Simulation summary

Crystal, Space group, System, Method, Remark, Result
N₇P₄Rb, "Pnma, orthorhombic", -, DFT-r2SCAN, -, nearest-neighbour bond length d(P–N) 1.57 Å; nearest-neighbour bond length d(Rb–N) 2.95 Å
PbTi3O7, P21/m, at 300 K, DFT-r2SCAN, -, phonon thermal conductivity 2.8 W m-1 K-1; monoisotopic lattice thermal conductivity 2.8 W m-1 K-1; lattice contribution to the thermal conductivity with 100 nm grains 2.3 W m-1 K-1; thermal diffusivity of the lattice 1.1 mm²/s; C_V 2.62 MJ/(m³ K); mode-heat-capacity-weighted average anharmonic linewidth as a percentage of frequency 4.1
Ba₃Bi₂, "P-3m1, trigonal", -, r2SCAN+rVV10, -, specific heat capacity at constant volume c_V (T = 298 K) 0.149 kJ/(kg K)
F₆FeNaSr, "P2₁2₁2₁, orthorhombic", evaluated at temperature T = 300 K, r2SCAN+U, -, "single-grain lattice thermal conductivity κ_l (a axis, 100 nm grain) 0.86 W m-1 K-1; lattice thermal conductivity κ_L of an individual 100 nm crystallite along the b axis 0.77 W m-1 K-1; single-grain lattice thermal conductivity κ_l (c axis, 100 nm grain) 0.79 W m-1 K-1"
Ba3Sc2O5Te, P4/mmm, -, DFT-r2SCAN, -, maximum phonon frequency 788 cm^-1; maximum longitudinal phonon frequency at the Gamma point 788 cm^-1; phonon band centre 245 cm^-1; Debye temp. (from avg. phonon frequency) 470 K; largest gap in the phonon spectrum 93 cm^-1; zero-point energy 45.6 meV per atom
GeN₅TaY₂, "Cmc2₁, orthorhombic", hole carriers, r2SCAN with spin–orbit coupling, "The undoped crystal's own electrons and holes change the coefficient by 10 μV/K or more up to 10¹⁸ per cm³ at 600 K and up to 10¹⁹ at 900 K, and the second set's often at heavier doping and lower temperature too. Those values, of which some even have their sign reversed, hang on the gap, and on giving electrons and holes the same relaxation time. r2SCAN usually makes a gap too narrow. HSE06 gives these bands a gap of 1.14 eV", absolute Seebeck coefficient S(T = 600 K) at doping level N = 1e+18 cm⁻³ 551 μV/K; absolute Seebeck coefficient S(T = 600 K) at doping level N = 1e+19 cm⁻³ 396 μV/K; absolute Seebeck coefficient S(T = 600 K) at doping level N = 1e+20 cm⁻³ 214 μV/K; absolute Seebeck coefficient S(T = 600 K) at doping level N = 1e+21 cm⁻³ 85 μV/K
B₃Ca₄LuO₁₀, "Cm, monoclinic", -, DFT-r2SCAN, -, static k value 10.3
N₁₂OP₆Zn₄, "I-43m, cubic", -, DFT-HSE06, -, ε_∞ 3.95; real part of the refractive index 1.99; optical birefringence 0.000; sub-bandgap reflectance 0.109; electronic polarizability volume 30.6 Å³ per formula unit
Pt₄Sb₄Ti₃, "I-42m, tetragonal", -, DFT-r2SCAN, -, specific heat capacity at constant volume c_V (T = 298 K) 0.183 kJ/(kg K)
BiInO₄, "P2/c, monoclinic", evaluated at temperature T = 300 K, DFT-r2SCAN, -, phonon thermal conductivity 11 W m-1 K-1; monoisotopic lattice thermal conductivity 11 W m-1 K-1; lattice contribution to the thermal conductivity with 100 nm grains 6.7 W m-1 K-1; thermal diffusivity of the lattice 4.5 mm²/s; C_V 2.51 MJ/(m³ K); mode-heat-capacity-weighted average anharmonic linewidth as a percentage of frequency 1.2
Br₃Mo, "P6₃/mcm, hexagonal", evaluated at temperature T = 300 K, r2SCAN+U+rVV10, -, "median phonon group velocity (heat-carrying modes, κ_max direction) 2.6 km s⁻¹; median lifetime of phonons carrying heat along the best-conducting direction 6.5 ps"
Hf₂MgO₅, "Cmcm, orthorhombic", -, DFT-r2SCAN, -, thermal expansion contribution to the band gap temperature coefficient at room temperature -0.09 meV/K; band gap shift due to zero-point lattice expansion -27 meV; thermal expansion (TE) correction to the static-lattice bandgap at room temperature -42 meV